Computed values

According to r²SCAN, tetragonal PtGa₂Se₄ (space group I4/m) has a high-frequency dielectric constant ε_∞ (r2SCAN) of 8.50.
According to r²SCAN, rhombohedral TlAsS₂ (space group R3̄m) has a high-frequency dielectric constant ε_∞ (r2SCAN) of 18.93.
According to r²SCAN, tetragonal CuAl₄Sb₃Te₂ (space group I4̄m2) has a high-frequency dielectric constant ε_∞ (r2SCAN) of 9.62.
At the r²SCAN level, trigonal Rb₂TlI₃ (space group P3̄m1) shows a high-frequency dielectric constant ε_∞ (r2SCAN) of 3.24.
At the r²SCAN level, monoclinic LuSbO₄ (space group P2/c) shows a high-frequency dielectric constant ε_∞ (r2SCAN) of 3.99.
According to r²SCAN, tetragonal Cu₂IBr (space group I4̄2d) has a high-frequency dielectric constant ε_∞ (r2SCAN) of 5.43.
According to r²SCAN, tetragonal MgSn₄O₂(BO₃)₂ (space group P4̄) has a high-frequency dielectric constant ε_∞ (r2SCAN) of 4.09.
According to r²SCAN, orthorhombic Sr₂HgAs₂ (space group Cmc2₁) has a high-frequency dielectric constant ε_∞ (r2SCAN) of 10.86.
According to r²SCAN, orthorhombic Ba₃Sr₂CaO₆ (space group Pmm2) has a high-frequency dielectric constant ε_∞ (r2SCAN) of 3.71.
At the r²SCAN level, tetragonal Tl₂MgF₄ (space group I4/mmm) shows a high-frequency dielectric constant ε_∞ (r2SCAN) of 3.32.
At the r²SCAN level, orthorhombic LiBeSb (space group Pnma) shows a high-frequency dielectric constant ε_∞ (r2SCAN) of 11.50.
According to r²SCAN, brannerite-type MgV2O6 (space group C2/m) has a high-frequency dielectric constant ε_∞ (r2SCAN) of 4.92.
According to r²SCAN, P3NSe3 (space group R3) has a high-frequency dielectric constant ε_∞ (r2SCAN) of 7.82.
According to r²SCAN, PbICl (space group Pnma) has a high-frequency dielectric constant ε_∞ (r2SCAN) of 6.62.
At the r²SCAN level, orthorhombic SiCH₂Br₂ (space group Ama2) shows a high-frequency dielectric constant ε_∞ (r2SCAN) of 3.02.
At the r²SCAN level, cubic CsAlO₂ (space group Fd3̄m) shows a high-frequency dielectric constant ε_∞ (r2SCAN) of 3.08.
According to r²SCAN, layered perovskite Rb₂MgF₄ has a high-frequency dielectric constant ε_∞ (r2SCAN) of 2.08.
According to r²SCAN, defect chalcopyrite CdGa2S4 (space group I-4) has a high-frequency dielectric constant ε_∞ (r2SCAN) of 5.43. In experiments on CdGa2S4 (I-4), the electronic permittivity is 6.2 (along c, 300 K).
At the r²SCAN level, orthorhombic RaPb₂F₆ (space group Immm) shows a high-frequency dielectric constant ε_∞ (r2SCAN) of 2.87.
At the r²SCAN level, K3Ag3As2 (space group R-3m) shows a high-frequency dielectric constant ε_∞ (r2SCAN) of 7.45.
At the r²SCAN level, triclinic Ag₂Mo₂O₇ (space group P1̄) shows a high-frequency dielectric constant ε_∞ (r2SCAN) of 5.48.
At the r²SCAN level, trigonal NaZrMnH₆ (space group P3m1) shows a high-frequency dielectric constant ε_∞ (r2SCAN) of 7.69.
According to r²SCAN, orthorhombic V₂O₅ (space group Cmcm) has a high-frequency dielectric constant ε_∞ (r2SCAN) of 9.49. When V2O5 (Pmmn) is measured, the electronic permittivity is 4.
At the r²SCAN level, tetragonal Sr₃O(O₂)₂ (space group I4/mmm) shows a high-frequency dielectric constant ε_∞ (r2SCAN) of 3.28.